Relaxed structures from a DFT study of a regular O atom near the interface of amorphous Al2O3 on amorphous InGaZn4O7

They can include metastable forms and reference structures, such as a clean host or a free molecule. Learned potentials proposed many of the starting structures, and made any amorphous part.

A reaction's end (Al52Ga11HIn11O155Zn44, charge +1), relaxed in r2SCAN:
274
Lattice="11 0 0 0 11 0 0 0 25.5228" pbc="T T T"
Al 3.652 1.35 0.052
Zn 3.587 4.386 0.064
Zn 0.582 1.319 0.211
O 5.54 3.878 0.177
O 8.589 7.736 0.185
Al 10.711 4.565 0.383
Zn 2.262 6.973 0.422
Zn 5.116 8.636 0.414
Ga 6.677 0.495 0.528
Zn 10.539 7.887 0.465
O 7.046 9.728 0.592
In 7.583 5.804 0.688
O 3.236 8.837 0.819
Zn 8.64 2.312 1.417
O 6.033 7.191 1.447
O 3.01 5.585 1.457
O 3.968 1.877 1.712
O 10.441 1.556 1.831
O 6.896 1.37 2.128
O 7.772 3.978 2.079
O 0.9 7.596 2.101
In 7.769 8.439 2.131
O 10.866 4.464 2.172
In 5.714 3.189 2.279
Zn 4.478 6.514 2.389
Zn 1.369 5.69 2.595
O 8.717 6.593 2.578
Zn 2.382 8.899 2.654
Zn 10.74 10.884 2.773
O 9.563 9.356 2.937
O 1.689 10.681 3.036
Ga 3.065 0.953 3.057
Zn 0.342 2.759 3.181
O 4.892 4.871 3.326
Zn 10.501 7.679 3.53
In 8.958 4.811 3.648
O 3.816 7.901 3.628
O 6.967 9.584 3.645
Zn 6.324 0.61 3.84
O 2.171 2.428 3.818
O 4.419 10.974 3.815
O 5.47 2.498 4.396
Zn 5.273 8.969 4.436
O 1.966 5.465 4.455
Ga 8.669 10.027 4.578
O 10.203 3.357 4.72
In 3.441 3.848 4.657
O 10.298 0.173 4.762
Zn 5.744 5.775 4.827
O 0.943 8.381 4.84
O 9.969 6.306 5.043
Zn 2.619 7.3 5.073
Zn 1.037 10.336 5.202
O 7.683 0.441 5.337
O 7.571 5.031 5.276
O 6.361 7.402 5.563
Zn 4.335 0.559 5.69
In 0.385 4.835 5.747
O 8.941 8.649 5.767
Zn 9.437 1.596 5.854
Ga 8.14 6.888 5.889
O 4.657 4.676 6.087
O 2.474 0.27 6.154
In 6.457 3.267 6.153
O 5.08 9.784 6.199
In 10.764 7.968 6.589
O 1.836 3.61 6.662
O 3.283 7.752 6.819
Zn 6.678 10.79 6.893
Zn 1.549 1.68 6.976
O 5.434 1.473 7.069
O 8.186 2.45 7.106
Zn 5.359 8.169 7.229
O 0.59 6.185 7.429
O 0.784 9.543 7.414
Zn 2.841 9.624 7.372
O 10.724 1.517 7.526
O 8.74 6.928 7.716
Zn 4.683 5.117 7.969
O 6.255 4.043 8.21
Zn 2.373 6.819 8.205
Zn 9.697 2.872 8.439
O 6.761 9.615 8.425
Ga 1.958 3.859 8.522
O 5.59 6.775 8.524
Zn 4.212 1.21 8.564
Zn 0.054 10.887 8.574
Zn 6.916 2.271 8.685
Zn 7.295 5.685 8.723
O 2.549 2.141 8.868
Zn 10.288 5.762 8.924
O 3.833 10.328 8.906
O 8.809 4.514 9.14
O 3.115 5.149 9.095
In 8.327 8.48 9.184
O 0.399 4.01 9.459
O 9.49 10.16 9.609
O 2.304 7.789 9.801
O 5.665 1.4 9.935
O 8.541 2.064 10.016
Zn 5.654 10.231 10.029
O 1.105 0.047 10.223
O 10.388 7.126 10.293
O 7.532 7.029 10.441
Zn 5.536 7.296 10.392
Ga 8.492 0.368 10.71
In 2.809 9.659 10.659
Ga 8.337 3.783 10.798
In 2.092 1.758 10.955
Ga 1.058 7.292 11.029
Zn 3.463 5.117 11.139
O 4.732 8.86 11.212
Zn 10.721 9.937 11.262
O 7.131 10.377 11.308
Ga 5.367 2.474 11.391
O 6.601 3.872 11.366
Zn 0.346 4.441 11.418
O 3.667 3.204 11.462
O 3.415 0.369 11.806
O 9.486 4.824 11.779
Zn 8.985 6.92 11.84
O 1.73 5.77 11.937
O 4.877 6.176 11.921
O 1.176 8.881 11.954
O 9.696 0.364 12.109
O 0.645 2.68 12.247
O 9.325 8.71 12.601
Zn 6.327 5.288 12.752
Ga 10.119 1.827 13.03
Zn 4.704 7.91 12.956
Zn 7.679 9.629 13.003
O 5.586 1.639 13.137
O 8.473 2.674 13.196
Al 4.066 0.607 13.399
Zn 8.908 4.551 13.641
O 7.906 6.197 13.573
Zn 10.977 8.742 13.611
Al 1.899 6.205 13.837
O 0.174 6.831 13.753
O 2.968 7.634 13.836
Zn 1.513 2.775 14.136
O 6.323 8.339 14.111
O 2.637 4.541 14.227
O 3.113 1.732 14.284
Ga 6.99 2.3 14.254
Zn 4.242 3.332 14.263
O 6.197 4.083 14.343
O 4.25 10.066 14.271
O 10.937 1.542 14.611
O 10.499 4.444 14.636
O 7.186 10.68 14.613
O 1.197 9.839 14.681
Al 2.809 9.077 14.848
Al 7.529 7.279 14.952
Al 10.606 6.216 15.315
Al 5.762 9.756 15.28
Al 0.297 0.105 15.543
O 9.23 7.61 15.702
O 1.425 6.136 15.772
O 7.747 1.827 15.894
Al 8.107 0.106 16.046
O 9.706 10.32 15.955
Al 2.585 4.742 16.092
Al 5.885 4.724 16.109
O 4.21 5.658 16.105
O 4.845 3.158 16.179
O 6.719 6.376 16.212
O 1.427 3.308 16.256
Al 10.696 3.802 16.251
O 3.271 8.763 16.478
O 5.358 0.099 16.613
H 0.897 7.432 16.675
O 6.559 8.883 16.69
O 10.115 5.428 16.857
Al 9.85 8.819 16.919
O 0.945 0.57 17.026
O 7.419 4.157 17.055
O 0.555 8.281 17.1
Al 4.926 1.743 17.174
O 9.817 2.819 17.32
Al 1.678 2.016 17.516
Al 7.958 2.495 17.61
Al 8.605 5.273 17.723
Al 3.712 6.252 17.707
Al 6.488 7.402 17.802
Al 2.18 8.775 17.809
O 7.764 10.959 17.802
O 2.892 4.697 17.93
O 3.338 1.556 17.963
Al 6.111 10.195 18.018
O 6.219 2.297 18.31
O 5.228 6.314 18.524
O 7.847 6.583 18.619
O 2.634 7.282 18.617
O 9.548 9.318 18.624
O 1.111 2.888 18.947
O 2.285 10.093 18.905
O 5.864 8.725 19.024
O 8.808 1.826 19.174
Al 10.211 2.985 19.184
O 9.172 4.48 19.249
Al 8.976 0.058 19.262
Al 3.382 0.405 19.324
O 5.136 0.108 19.374
Al 2.488 4.11 19.542
Al 5.803 3.067 19.809
O 3.981 3.087 20.129
O 1.175 5.295 20.087
Al 10.073 8.438 20.064
O 6.54 4.634 20.21
Al 5.293 5.868 20.235
O 0.802 8.383 20.163
O 10.709 0.205 20.275
Al 8.235 5.587 20.27
Al 2.077 6.972 20.344
O 9.427 6.928 20.522
Al 1.232 10.131 20.456
O 3.618 5.574 20.647
Al 5.042 8.627 20.601
O 7.775 10.706 20.573
Al 6.152 0.311 20.922
O 2.471 0.452 20.852
O 10.596 2.991 20.994
O 3.328 8.324 21.017
O 5.923 2.03 21.221
O 5.909 7.172 21.237
Al 0.586 4.372 21.452
O 9.571 9.143 21.644
Al 10.785 1.381 21.706
O 5.31 9.958 21.693
Al 4.268 2.609 21.897
O 2.215 3.747 22.045
O 8.394 5.566 22.114
O 1.865 6.622 22.162
Al 9.078 7.306 22.234
Al 8.445 10.428 22.244
O 0.979 10.064 22.391
O 9.253 1.089 22.519
Al 3.305 5.326 22.535
Al 2.376 0.309 22.643
O 3.989 1.129 22.831
O 4.743 4.081 22.825
Al 3.002 8.052 22.791
O 6.87 0.282 23.006
O 1.088 1.6 22.99
O 10.813 4.8 22.997
O 7.666 7.961 23.026
Al 6.011 7.226 23.134
O 4.246 6.812 23.18
O 10.478 7.486 23.326
O 7.584 3.36 23.413
Al 8.987 4.564 23.395
Al 10.668 9.297 23.422
Al 5.094 10.54 23.424
O 3.285 9.824 23.523
Al 7.928 1.633 23.553
Al 0.856 6.342 23.697
Al 1.663 3.255 23.798
O 9.019 9.932 23.915
Al 6.071 4.208 24.016
O 2.299 5.073 24.103
O 5.778 8.853 24.131
O 6.567 5.872 24.236
O 1.97 7.847 24.264
Al 7.743 8.889 24.585
O 3.057 2.736 24.762
O 5.079 0.396 25.115
O 0.428 3.154 25.139
O 0.337 9.53 25.132
Al 2.157 9.559 25.052
O 9.098 4.706 25.171
O 8.049 1.46 25.282
O 2.21 0.318 25.512
O 0.37 6.128 25.461
